* Au3In2Sb (space group Cmcm): PBEsol calculated band gap 0.0 eV
* (110) Ni2AgAl3 surface (space group P4/mmm), 6.1-Å-thick slab: HSE06 calculated band gap 0.0 eV
* (100) Tl3SeF surface (space group P2_1/m), 15.2-Å-thick slab: HSE06 calculated band gap 1.2 eV
* (100) CuAuSn surface (space group I4/mmm), 6.1-Å-thick slab: HSE06 calculated band gap 0.0 eV